Calculated properties

| Crystal | Symmetry | System | Functional | Remark | Result |
|---|---|---|---|---|---|
| Rh3Pt | I4/mmm | (100) surface, 5.7 Å film | DFT-HSE06 | doubtful: it includes the strain energy of another functional's geometry | specific surface energy 2.45 J/m^2 |
| ordered CdS0.6Se0.4 | No. 5 | - | DFT-r2SCAN | - | calculated largest Eg near the Fermi energy 1.307 eV; calculated HOMO-LUMO energy gap ΔEHL 1.307 eV |